InGeS3 (C2/m) by r2SCAN+rVV10 → mean electron mass 0.34 electron masses
CsCO₂N₅ (C2/c, monoclinic) by r2SCAN → mean electron mass 34.00 electron masses
Cs2SrCaF6 (P4/mmm) by r2SCAN → mean electron mass 0.47 electron masses
SrCl₆F₂ (P1̄, triclinic) by r2SCAN+rVV10 → mean electron mass 0.52 electron masses
CaHfSiO5 (C2/c) by r2SCAN → mean electron mass 0.92 electron masses
Sr₂Sn₃O₈ (P6₃mc, hexagonal) by r2SCAN → mean electron mass 0.37 electron masses
C₄H₆O₃ (P2₁/c, monoclinic) by r2SCAN+rVV10 → mean electron mass 2.80 electron masses
ordered Ge₀.₁₈₇₅Si₀.₈₁₂₅ (P1, triclinic) by r2SCAN → mean electron mass 0.28 electron masses
ZnIn2S4 (R3m) by r2SCAN+rVV10 → mean electron mass 0.18 electron masses
C8H9N3O2S2 (P-1) by r2SCAN+rVV10 → mean electron mass 10.00 electron masses
Ba₂CoTaO₆ (I4/mmm, tetragonal) by r2SCAN+U → mean electron mass 3.90 electron masses
Cs₃VO₃S (P2₁/m, monoclinic) by r2SCAN+rVV10 → mean electron mass 3.80 electron masses
AgMo₂SbO₈ (I4̄, tetragonal) by r2SCAN → mean electron mass 1.60 electron masses
MgIn₂Te₄ (I4̄, tetragonal) by r2SCAN+rVV10 → mean electron mass 0.21 electron masses
P₂S₅ (C2/c, monoclinic) by r2SCAN+rVV10 → mean electron mass 2.00 electron masses
Sr₂Cu₂TeSeF₂ (P4mm, tetragonal) by r2SCAN → mean electron mass 0.34 electron masses